Calculated properties

When a neutral H interstitial in KCdSbCl6 in P312 (27-atom cell) is calculated with DFT-HSE06, the theoretical widest gap near the Fermi level is 2.038 eV, the theoretical gap between filled and empty levels is 2.038 eV, the net spin moment of the cell is 1 μB and the largest spin moment on one atom is 0.432 μB.

When substitutional Hg on the Ag site in AgFRaS in P4/nmm (1 out of 8) is calculated with HISS, the theoretical widest gap near the Fermi level is 1.174 eV, the theoretical gap between filled and empty levels is 0.568 eV, the net spin moment of the cell is 1 μB and the largest spin moment on one atom is 0.254 μB.

When substitutional Pb on the Fe site in FeKO2 in I-42d (1 out of 8) is calculated with DFT (LDA), the theoretical widest gap near the Fermi level is 0.637 eV and the theoretical gap between filled and empty levels is 0.637 eV.

When substitutional Pd on the Si site in orthorhombic Se2Si in Ibam (1 out of 16) is calculated with evGW0@r2SCAN (remark: doubtful), the theoretical widest gap near the Fermi level is 2.057 eV. Experiment gives undoped Se2Si (phase not stated) a band gap of 2.4 eV.

When MgS4Ta2 in Imm2 is calculated with DFT-HSE06, the theoretical widest gap near the Fermi level is 0.525 eV and the theoretical gap between filled and empty levels is 0.525 eV.

We ran DFT-HSE06 on LaP5 in P21/m (remark: doubtful: the result may owe much to the strain of another method's geometry) and found that its theoretical widest gap near the Fermi level is 0.311 eV and its theoretical gap between filled and empty levels is 0.311 eV.

When CdZn7S7Se in P3m1 is calculated with DD-r2SCANH, the theoretical widest gap near the Fermi level is 2.357 eV and the theoretical gap between filled and empty levels is 2.357 eV.

We ran r2SCAN+D3(BJ) on S substituting for C in Al4CO4 in Cmc21 (1 in 4) and found that its theoretical widest gap near the Fermi level is 2.693 eV and its theoretical gap between filled and empty levels is 1.053 eV.

When a neutral Ga-on-Al antisite defect (site 3 of 3) in Al3GaIn3N7 in Cm (periodic cell with 42 atoms) is calculated with HISS, the theoretical widest gap near the Fermi level is 2.843 eV and the theoretical gap between filled and empty levels is 2.843 eV.

We ran DFT-r2SCAN on Zn substituting for Mg in MgHfN2 in I41/amd (1 in 8) and found that its theoretical widest gap near the Fermi level is 1.357 eV and its theoretical gap between filled and empty levels is 1.357 eV.

We ran N12 on β-OsP4 and found that its theoretical widest gap near the Fermi level is 1.294 eV and its theoretical gap between filled and empty levels is 1.294 eV. As measured, OsP4 (P-1) has a band gap of 0.6 eV (h, triclinic, powder, 450 to 500 K, thermal gap, twice the resistivity activation energy, resistivity vs temperature).

When substitutional Sc on the Ti site in Gd2O7Ti2 in Fd-3m (1 out of 8) is calculated with DFT-PBEsol, the theoretical widest gap near the Fermi level is 2.728 eV and the theoretical gap between filled and empty levels is 0.000 eV. Experimentally, undoped Gd2O7Ti2 (cubic pyrochlore, Fd-3m) has a band gap of 3.5 eV.

When Al substituting for Mg (next to 2 S and 2 Te) in Mg2Zn2S3Te in Cm (12.5% Al) is calculated with DFT-HSE06, the theoretical widest gap near the Fermi level is 2.324 eV and the theoretical gap between filled and empty levels is 0.000 eV.

We ran RS-DDH on AlAsIn7P7 in Pm and found that its theoretical widest gap near the Fermi level is 1.253 eV and its theoretical gap between filled and empty levels is 1.253 eV.

When Al5As6Ga2P in Cm is calculated with DFT-HSE06, the theoretical widest gap near the Fermi level is 2.068 eV and the theoretical gap between filled and empty levels is 2.068 eV.

We ran rev-vdW-DF2 on Hf2PtS5Se in P3m1 and found that its theoretical widest gap near the Fermi level is 0.455 eV and its theoretical gap between filled and empty levels is 0.455 eV.